We ran r²SCAN+rVV10//rev-vdW-DF2 on an adlayer of AlF on Ru(0001) (1.02 nm² cell) (remark: not checked against measurements; at best metastable in rev-vdW-DF2; lies above a mixture of thinner and denser layers in rev-vdW-DF2) and found that its mean adsorption energy per adsorbate at 12.8 per nm² (negative values mean binding) is -3.71 eV.